Simulation summary

[r2SCAN+rVV10] unsupported (0001) nanosheet of 7 cation layers taken from the wurtzite polymorph of AlN (P6_3mc), p(2×2), +P face capped with 3 OH⁻ and −P face with 3 H⁺, 1 Y on Al sites per 33 Å², dopants in the top cation layer of the −P face (remark: not checked against measurements; includes a lasting rearrangement of the host; sensitive to the arrangement of H): vacuum-level offset of the doped film minus that of the undoped film (positively polarized surface relative to negatively polarized surface) = 1.94 eV
[HSE06-D3(BJ)//r2SCAN+rVV10] fluorinated monoclinic HfO2(-111), with 18.3 F per nm², etch step *HfF4 + *O + HF(g) + HF(g) → *HfF4-F + *O-H + HF(g) (HF splitting its H-F bond over HfF4 and O, with a second HF as the proton's relay), at a site where one Hf atom starts bonded to O at 1.96, O at 1.98, O at 2.22, F at 2.01, F at 2.05, F at 2.14, F at 2.34 Å, 1.31 nm² cell (remark: not checked against measurements; the surface is metastable, as it has a lower form): Ea from the adsorbed state = 1.41 eV, transition-state energy relative to the separated reactants = 0.27 eV
[ωB97X-D3(BJ)] the gas-phase protolysis W((CH3)3CN)2(N(CH3)2)2 + HI → W((CH3)3CN)2(N(CH3)2)I + HN(CH3)2: d(W-N) for the reacting bond of reactant 1 = 1.97 Å, W-N Mayer BO (reacting bond, reactant 1) = 1.06, W Hirshfeld charge (first reactant) = 0.65 e, length of the hydrogen–iodine bond that reacts in the second reactant = 1.61 Å, Mayer bond order (MBO) of the reactive H–I bond in the second reactant = 0.99
[rev-vdW-DF2] clean Pt(111) single-crystal surface, ordered monolayer of the sulfonic acid C10H5F17O3S (R-SO3H → RSO3* + ½ H2, R = 1H,1H,2H,2H-perfluorodecyl), 3.75 × 10¹⁴ molecules/cm², 1 per cell (remark: this kind of calculation missed its lab check; includes a rearrangement of the surface): monolayer thickness (top atom of the uncoated surface to top atom of the molecules, excluding H) = 15.3 Å
[HSE06 on r2SCAN geometries] amorphous indium gallium oxide with an atomic In:Ga ratio of 1:5, In atom (bonded to 6 O; 3.44 Å from the defect) at interstitial H (charge +1; as a hydroxyl; nearest metals Ga at 2.4 Å, Ga at 2.6 Å, Ga at 2.9 Å, Ga at 2.9 Å and In at 3.1 Å) (remark: such values missed their lab check, which had only other elements; a learned potential made the glass; includes a lasting rearrangement of the glass): quadrupole coupling constant C_Q of ¹¹⁵In = -161 MHz
[rev-vdW-DF2] uncovered (110) face of tungsten, band of the antisymmetric C-H stretch of CH3 bonded to C (the lower in wavenumber of 2 such; 2 modes per cell) at the reacting site after the step Ru(dmbd)(CO)3 → Ru(dmbd)(CO)2* + CO* (dmbd = 2,3-dimethylbutadiene), slab model with a cell area of 1.1 nm² (remark: the product may have lower forms): average length of the bonds undergoing the stretching vibration = 1.104 Å
[RPBE//r2SCAN+rVV10] (110) diamond surface with H coverage, reaction Cl(g) + H* → HCl(g) (abstraction by a radical) at a surface C atom, 1.07 nm² simulation cell (remark: not checked against measurements): reaction energy after desorption of the gaseous product, relative to the separated reactants = -0.48 eV
[ωB97M-V//r2SCAN+rVV10] SiHCl3 on a-Al2O3 with 7.2 F per nm², coverage 0.90 per nm², reacted: split into SiHCl2 (on O) and Cl (on Al), 1 Si-Cl bond opened (remark: not checked against measurements; one small patch, and a learned potential made the glass; the surface is metastable, as it has a lower form; other products may be lower): E_ads for reactive adsorption from the gas phase (negative if exothermic) = -1.34 eV
[r2SCAN+rVV10] hydroxylated tetragonal SrTiO3(001) (SrO termination, reconstructed) with Sr-Sr bridging OH and lattice OH, after adsorbing 6.6 HF per nm², removal of one surface atom as SrF2(g), in-plane supercell area: 1.21 nm2 (remark: not checked against measurements; a rebuilt layer, which a real surface needn't reach; an upper bound): removal energy at the easiest site found, with any ligands taken from the surface = 4.72 eV
[transition-state theory with Eckart tunneling on PW6B95-D3(BJ)//ωB97X-D3(BJ)] gas-phase oxygen transfer Rh(EtCp) + N2O → RhO(EtCp) + N2 (remark: the same calculation in ωB97M-V missed its lab check on rates; needs a change of spin, so may be far slower; overstated, as the saddle lies below the reactants; a far lower saddle may exist): common logarithm of the limiting high-pressure second-order rate constant in cm³/(molecule·s) at 100 °C via the triplet pathway = -9.9, common logarithm of the limiting high-pressure second-order rate constant in cm³/(molecule·s) at 200 °C via the triplet pathway = -10.6, common logarithm of the limiting high-pressure second-order rate constant in cm³/(molecule·s) at 300 °C via the triplet pathway = -11.1, common logarithm of the limiting high-pressure second-order rate constant in cm³/(molecule·s) at 400 °C via the triplet pathway = -11.4
[r2SCAN+rVV10] vacuum-separated ZrO2 (101) slab containing 8 cation planes and constructed from the non-centrosymmetric orthorhombic structure (space group Pca2_1), c-axis polarization, NH-for-O substitution on both sides of the slab (3 per side, cell area 37 Å²) (remark: not checked against measurements; it may have no barrier to the lower form; only metastable): relative change in interlayer spacing from the bulk value for cation layers 1 and 2 (layer 1 at the positive face of the polarisation) = -16.6 %, relative change in interlayer spacing from the bulk value for cation layers 2 and 3 (layer 1 at the positive face of the polarisation) = 4.3 %, relative change in interlayer spacing from the bulk value for cation layers 3 and 4 (layer 1 at the positive face of the polarisation) = 3.9 %, relative change in interlayer spacing from the bulk value for cation layers 4 and 5 (layer 1 at the positive face of the polarisation) = 0.3 %, relative change in interlayer spacing from the bulk value for cation layers 5 and 6 (layer 1 at the positive face of the polarisation) = 1.5 %, relative change in interlayer spacing from the bulk value for cation layers 6 and 7 (layer 1 at the positive face of the polarisation) = 5.8 %
[rev-vdW-DF2] N adatom on Si-terminated NbSi2(10-12) at an Si precoverage of 3.9 nm⁻², periodic surface cell of 1.53 square nanometres (remark: the surface itself rearranges; the search may have missed a lower arrangement of the layer): d_min(N–Si), adsorbate N to surface Si = 1.72 Å, d_min(N–Nb), adsorbate N to surface Nb = 2.23 Å